low-cristobalite SiO2(101) (single-silanol coverage: 4.9 nm⁻²), band of the antisymmetric N-C stretch of CH3 bonded to N (mixed with the rock of CH3 bonded to N; the higher in wavenumber of 2 such; one mode per cell) at the reacting site before the step O-Hf(C5H5)(NMe2)2* → O-HfH(C5H5)(NMe2)* + MeN=CH2 (earlier: HfCp(NMe2)3 binds at O-H and loses NMe2 as HNMe2), cell area 1.6 nm² by r2SCAN+rVV10 (remark: such values missed their lab check in r2SCAN+rVV10) → harmonic normal-mode frequency 1177 cm^-1
amorphous Si3N4 slab bearing 4.3 NH2 and 4.3 NH per square nanometer of surface, band of the antisymmetric N-H stretch of hydrogen-bonded NH2 bonded to Si (one mode per cell), cell area 1.2 nm² by GGA-PBEsol (remark: such values missed their lab check in r2SCAN+rVV10; one small patch, and a learned potential made the glass) → harmonic normal-mode frequency 3539 cm^-1
(-111) facet of monoclinic HfO2 hydroxylated to 2.3 terminal and 2.3 bridging OH sites per nm², band of the bend of OH bonded to two Hf (mixed with the Hf-O stretch of OH bonded to two Hf; the 3rd highest in wavenumber of 3 such; one mode per cell) at the reacting site before the step O-HfCl3* + H2O → O-HfCl2(OH)* + HCl (earlier: HfCl4 binds at O-H and loses Cl as HCl), cell area 1.3 nm² by r2SCAN+rVV10 (remark: such values missed their lab check in r2SCAN+rVV10) → harmonic normal-mode frequency 490 cm^-1, harmonic band position after H → D exchange 384 cm^-1
zinc-blende indium phosphide, nearest-neighbor P_{In}–Si_{In} pair, charge +1, Cs symmetry, local vibrational mode: the 9th highest of 10 found about its light atoms, in a phonon gap by r²SCAN (remark: its lab check passed, but had no case like this; the defect has a further local mode, which wasn't calculated; further local modes may be missing) → mode frequency (harmonic) 207 cm^-1, harmonic vibrational frequency with silicon-30 substituted for the defect's silicon-28 atom 205 cm^-1